First-principles data

Task: estimate the rev-vdW-DF2//r2SCAN+rVV10 result for the reaction O-H* + TiBr4 → O-TiBr3* + HBr on methylated amorphous SiO2 (a model of SiOCH), with 2.8 Si-CH3 and 1.4 OH per nm² (1.45 nm² cell) (remark: r2SCAN+rVV10 missed its lab check on barriers; one patch of a glass that a learned potential made; the slab may have a lower form).
Answer: activation barrier from the adsorbed state 0.45 eV and ΔE_TS (vs. separated reactants) 0.04 eV

Task: estimate the RPBE//r2SCAN+rVV10 result for initially bare amorphous HfO2, after replacing 0.8 O per nm² by 2 Br each (1.20 nm² cell) (remark: one patch of a glass that a learned potential made).
Answer: surface-modification-induced change in vacuum level relative to the electrostatic potential at the slab center 0.52 eV